Simulation summary

Q: What does HSE give for C on Si's site next to C on Si's site in β-Si3N4 (P63/m) (net spin 1 μB at charge -1 and 0 μB at charge -2, in a metastable form at charge -2) (remark: one charge is never the lowest (negative U); such energies were too low in their lab check)?
A: The vertical emission energy if radiative (electron capture at charge -1) is 0.47 eV, the vertical photoionization energy (electron release from charge -2) is 2.28 eV, the vertical emission energy if radiative (hole capture at charge -2) is 3.48 eV and the vertical photoionization energy (hole release from charge -1) is 5.29 eV.

Task: estimate the r²SCAN result for a nearest-neighbor W_Hf–H_i pair in ordered Hf0.5Zr0.5O2 (Pc) (net spin moment: 0 μB for charge +3, 1 μB for charge +2) (remark: the pair isn't bound at some charges; such energies were too low in their lab check).
Answer: vertical emission energy if radiative (electron capture at charge +3) 1.30 eV and vertical photoionization energy (electron release from charge +2) 3.06 eV

Task: estimate the HISS result for the point defect Cr_Ti in anatase titanium dioxide (net spin moment: 2 μB for charge 0, 3 μB for charge -1) (remark: such values missed their lab check).
Answer: vertical emission energy if radiative (electron capture at charge 0) 1.20 eV and vertical photoionization energy (electron release from charge -1) 3.62 eV

Task: estimate the r²SCAN result for Cr on In's site in zinc-blende InP (F-43m) (net spin 2 μB at charge +1 and 3 μB at charge 0) (remark: may be a broken-symmetry spin state; such energies were too low in their lab check).
Answer: vertical emission energy if radiative (electron capture at charge +1) 0.53 eV, vertical photoionization energy (electron release from charge 0) 0.90 eV, vertical emission energy if radiative (hole capture at charge 0) 0.13 eV and vertical photoionization energy (hole release from charge +1) 0.50 eV

Task: estimate the HISS result for Fe on Y's site in cubic Y2O3 (Ia-3) (on the Y site with 6 O neighbours at a mean 2.28 Å, net spin 5 μB at charge 0 and 4 μB at charge -1) (remark: the host also self-traps holes; such values missed their lab check).
Answer: vertical emission energy if radiative (hole capture at charge -1) 2.22 eV and vertical photoionization energy (hole release from charge 0) 4.92 eV

Task: estimate the HISS result for the point defect P_S in zincblende zinc sulfide (net spin moment: 1 μB for charge +2, 0 μB for charge +1) (remark: one charge is never the lowest (negative U); such values missed their lab check).
Answer: vertical emission energy if radiative (electron capture at charge +2) 2.77 eV and vertical photoionization energy (hole release from charge +2) 1.16 eV

Q: What does HSE give for a nearest-neighbor Zr_Si–V_O pair in quartz (silica) (P3221) (net spin moment: 1 μB for charge +1, 0 μB for charge 0) (remark: one charge is never the lowest (negative U); such energies were too low in their lab check)?
A: The vertical emission energy if radiative (electron capture at charge +1) is 3.55 eV, the vertical photoionization energy (electron release from charge 0) is 6.54 eV, the vertical emission energy if radiative (hole capture at charge 0) is 1.28 eV and the vertical photoionization energy (hole release from charge +1) is 4.27 eV.

Task: estimate the HSE result for the point defect Zn_Sn in rutile tin dioxide (net spin moment: 3 μB for charge +1, 2 μB for charge 0) (remark: the same atoms are lower as another defect; such energies were too low in their lab check).
Answer: vertical emission energy if radiative (electron capture at charge +1) 1.26 eV and vertical photoionization energy (hole release from charge +1) 1.60 eV